Calculated properties

amorphous In-Zn-O with In:Zn = 1:2, O atom (bonded to 1 In and 3 Zn; 2.65 Å from the defect) at an O vacancy holding one H (charge +1; as H on metal; the missing O was bonded to 1 In and 3 Zn; nearest metals Zn at 1.7 Å, Zn at 2.0 Å, Zn at 2.3 Å, In at 2.8 Å and In at 3.1 Å) | LAK on r2SCAN geometries (remark: such values missed their lab check; a learned potential made the glass; includes a lasting rearrangement of the glass) | ¹⁷O quadrupolar coupling constant C_Q 3.20 MHz
In-Ga-Zn oxide (amorphous, 3:2:1 metal atomic ratio), Zn atom (bonded to 5 O; 2.54 Å from the defect) at interstitial H (charge +1; as a hydroxyl; nearest metals Ga at 2.4 Å, Zn at 2.5 Å, Ga at 2.8 Å, Zn at 2.9 Å and Ga at 3.1 Å) | HSE06 on r2SCAN geometries (remark: such values missed their lab check; a learned potential made the glass) | nuclear quadrupole coupling constant C_Q of ⁶⁷Zn -12.0 MHz
step CHCHCHCHC* → CHCHCHC* + CH* on the (001) surface of η2-CuAl (b < c < a) with Al/Cu termination | RPBE//rev-vdW-DF2 | energy barrier for the surface reaction from the adsorbed initial state 1.66 eV
an As dangling bond (backed by one Al, one Ga and one In) with added O near the interface of Al2O3 on As-terminated In0.5Ga0.5As(001), 0.8 Å into the In0.5Ga0.5As from interface 2, the lower As-terminated (001) face of In0.5Ga0.5As against Al2O3 | HISS (remark: one site in one model; the carrier is trapped on other atoms nearby; the site was built around H, so may be tight; a lower structure may be missing; the passivant also bonds to other atoms; not checked against measurements) | O binding energy at fixed charge state q = 0 (free-atom reference, positive = bound) 6.06 eV
homogeneous gas-phase protolytic reaction between MoO(NH₂)Cl₃ and NH₃ producing MoO(NH₂)₂Cl₂ and HCl | collision-limit rate theory on ωB97M-V//ωB97X-D3(BJ) (remark: this method missed its lab check on rates; no saddle was found, and the real rate may be far lower; a second search found a slower path, over a saddle) | log₁₀ of the upper-bound fraction of reactive collisions at 100 °C (infinite-pressure limit) -2.9 | log₁₀ of the upper-bound fraction of reactive collisions at 200 °C (infinite-pressure limit) -2.5 | log₁₀ of the upper-bound fraction of reactive collisions at 300 °C (infinite-pressure limit) -2.2 | log₁₀ of the upper-bound fraction of reactive collisions at 400 °C (infinite-pressure limit) -2.0
an O vacancy near the interface of amorphous SiO2 on amorphous InGaZnO4 (model 2), 0.4 Å into the amorphous SiO2 from interface 1 | r2SCAN (remark: one site in one model; one charge is only metastable; the same calculation in HSE06 missed its lab check) | Et − Ev (-1/-2), a-InGaZnO₄ 2.53 eV
O interstitial near the amorphous HfO₂/monolayer MoS₂ interface, 0.4 Å into the monolayer MoS2 from interface 1, bonded to 3 Hf at charge +1, bonded to 3 Hf at charge -2 | TASK (remark: one site in one model; includes a wider rearrangement of the stack; the defect moves or rebonds away from this site; not converged with the cell's size; its depth differs with its charge; the same calculation in HSE06 missed its lab check) | effective U for charge state 0 3.96 eV | effective U for charge state -1 -2.42 eV
amorphous In-Ga-Zn oxide (In:Ga:Zn = 1:3:6), O atom (bonded to 3 Zn at 1.83 to 1.95 Å), defect-free, quenched sample 8 | LAK on r2SCAN geometries (remark: such values missed their lab check; a learned potential made the glass) | ¹⁷O quadrupolar coupling constant C_Q 4.96 MHz
In-Ga-Zn oxide (amorphous, 2:1:2 metal atomic ratio), O atom (bonded to 2 Ga and 1 Zn; to 2 Ga and 2 Zn without the defect; 3.29 Å from the defect) at an O vacancy (charge 0; the missing O was bonded to 1 In and 3 Zn; nearest metals Zn at 1.5 Å, In at 1.9 Å, Zn at 2.3 Å, Zn at 2.5 Å and Zn at 3.7 Å) | LAK on r2SCAN geometries (remark: such values missed their lab check; a learned potential made the glass) | ¹⁷O quadrupolar coupling constant C_Q 4.18 MHz
gaseous Pd(OH)(hfac), name: (hexafluoroacetylacetonato)(hydroxo)palladium | B2GP-PLYP-D3(BJ)//ωB97X-D3(BJ) (remark: not checked against measurements; spin-contaminated) | negative-ion vertical detachment energy 3.68 eV
Ge(100)-p(2×2) (clean, buckled dimers), band of the antisymmetric C-H stretch of CH3 bonded to N (the higher in wavenumber of 2 such; 11 modes per cell) at the reacting site after the step Hf(NMe2)4 → Hf(NMe2)3* + NMe2*, simulation cell of 1.3 nm² | r2SCAN+rVV10 (remark: the product may have lower forms) | intensity-weighted mean harmonic frequency 3053 cm⁻¹ | Morse-estimated fundamental ν01 2920 cm⁻¹ | harmonic freq. (deuterated, H → D) 2261 cm⁻¹
In-Ga-Zn oxide (amorphous, 5:1:6 metal atomic ratio), O atom (neighbours Ga at 2.07 Å (which has 4 O), In at 2.16 Å (4 O), In at 2.18 Å (5 O), Zn at 2.18 Å (5 O); 2.15 Å from the defect) at an O vacancy (charge 0; the missing O was bonded to 2 In and 1 Ga; nearest metals In at 1.6 Å, Ga at 1.7 Å, In at 2.4 Å, Zn at 3.3 Å and In at 3.6 Å) | r2SCAN ΔSCF (remark: not checked against measurements; a learned potential made the glass; it may ionize in a larger cell) | O 1s binding energy relative to the average for oxygen in the defect-free film 0.31 eV
H₃PO₄-facilitated water attack on cluster-modeled SiO₂ (SiF₃-OSi(OH)F₂) with Si-O bond rupture in an aqueous medium, 3 additional explicit water molecules, 1 M etchant, associative mechanism | ωB97M-V/C-PCM//B3LYP-D4 (remark: this method missed its lab check; in ωB97M-V/SMD it lies below a neighboring minimum, so is no barrier from that side) | ΔG(TS3, H transfer) vs. separated reactants at 25 °C 40.7 kJ/mol
the gas-phase ligand exchange Mo(CH2CHCH2)Cp(CO)2 + SiH(CH3)3 → MoHCp(CO)2 + Si(CH2CHCH2)(CH3)3 | transition-state theory with Eckart tunneling on ωB97M-V//ωB97X-D3(BJ) (remark: not checked against measurements) | log₁₀ reaction probability per collision (100 °C, high-pressure limit) -30.0 | log₁₀ reaction probability per collision (200 °C, high-pressure limit) -25.0 | log₁₀ reaction probability per collision (300 °C, high-pressure limit) -21.7 | log₁₀ reaction probability per collision (400 °C, high-pressure limit) -19.4
4H-SiC(0001), with one H on each top Si atom, etch step (*C)3Si• + ClF3(g) → (*C)3SiF + ClF2(g) (the dangling bond taking F from ClF3), 0.98 nm² cell | HSE06-D3(BJ)//r2SCAN+rVV10 (remark: this method missed its lab check on barriers; a state is metallic, and so sensitive to the k-mesh; a structure isn't fully relaxed; its electronic state is in doubt; no saddle was found; on the hexagonally stacked one of this polytype's two terraces; semilocal DFT tends to lower or remove radicals' barriers) | maximum energy increase from any state to any later state along the reaction path, counting desorption 0.08 eV
Ru impurity at the Σ9 (114)[1-10] symmetric tilt grain boundary in face-centered cubic Rh, Rh substitutional site, 1.1 Å off the boundary plane, 1 solute/1.23 nm² | r2SCAN (remark: this method missed its lab check) | solute binding energy relative to a substitutional site in bulk Rh, negative if bound -0.06 eV
amorphous In-Ga-Zn oxide (In:Ga:Zn = 3:1:2), In atom (bonded to 6 O; 3.69 Å from the defect) at interstitial H (charge -1; as H on metal; nearest metals In at 1.9 Å, In at 2.0 Å, Zn at 2.3 Å, Zn at 2.8 Å and In at 3.2 Å) | r2SCAN (remark: not checked against measurements; a learned potential made the glass; usually not the lowest form at this charge; without the cell's charged background, about 0.2 eV higher per unit of positive charge; with the core hole its sign may differ) | In 1s XPS binding energy shift (initial-state approximation) referenced to the mean of all In sites in the defect-free film -0.20 eV | initial-state In 1s core-level binding energy shift relative to the same atom in the defect-free structure -0.09 eV
amorphous InGaZnO4 with 6.9 OH per nm², band of the torsion of OH bonded to Ga (mixed with the bend of OH bonded to In and Zr; 2 modes per cell) at the reacting site after the step O-ZrCl3* + H2O → O-ZrCl2(OH)* + HCl (earlier: ZrCl4 binds at O-H and loses Cl as HCl), 1.2 nm² cell | PBEsol (remark: not checked against measurements; one small patch, and a learned potential made the glass; other bonds also changed, which the equation doesn't show; the product may have lower forms) | integrated IR absorption intensity per cell, polarised along the surface normal 17 km/mol
polar orthorhombic (Pca21) ZrO2 with Sn on 6.25% of the cation sites, (111) film at -2% biaxial strain, one quasi-random Zr30Sn2O64 cell, uniform polarization reversal through the tetragonal structure | HSE06 on r2SCAN+rVV10 geometries | theoretical bandgap (at the transition state) 5.54 eV
baddeleyite-type hafnia, W incorporated on the Hf sublattice next to Sr incorporated on the Hf sublattice, -1 charge state, S = 1/2, symmetry close to C1 | DD-PBE0 on HSE06 geometries | spin population summed over all Hf atoms 0.03 electrons | spin population summed over all O atoms 0.23 electrons | spin population summed over all Sr atoms 0.00 electrons | spin population summed over all W atoms 0.73 electrons
niobium arsenide (I4₁md, no. 109), suspended (112)-oriented film, 1.81 nm in thickness,, 16 atomic layers thick, inequivalent surfaces, Nb termination on top | RPBE on rescaled r2SCAN geometries (remark: functionals differ widely on its moments) | max. site magnetic moment 0.71 μ_B | lowest site magnetic moment (largest moment taken as positive) -0.02 μ_B | summed site magnetic moments Σm_i per 32-atom cell 1.42 μ_B
aqueous species TiF₃(OH)₂²⁻, trigonal-bipyramidal (TBPY-5), S = ½ doublet | B3LYP-D4/C-PCM with no outer waters | min. bond length (Ti-F) 1.898 angstrom | longest Ti–F bond length 2.013 angstrom | titanium–hydroxide bond length 1.968 angstrom
clean W(110), C atom (bonded to H, 2 C and Ru; one of 4 alike) of intact adsorbed Ru(EtCp)2, 0.88 nm⁻² coverage | RPBE ΔSCF on r2SCAN+rVV10 geometries (remark: its lab check passed, but had no case like this; partly dissociated, with a bond stretched by over 18%; a charge-transfer final state, so the main line may lie higher) | C 1s binding energy (referenced to the Fermi level, calibrated to one measured line) 284.59 eV
(CH3)2NNH2 adsorbed on Ru(0001) precovered with 1.3 dmpd per nm², 1.59 nm² cell, dmpd: 2,4-dimethylpentadienyl | optB88-vdW//rev-vdW-DF2 (remark: the same calculation in rev-vdW-DF2 missed its lab check on clean surfaces; the clean surface's cell may differ in width) | adsorption energy difference from the bare surface (positive if weaker) 0.22 eV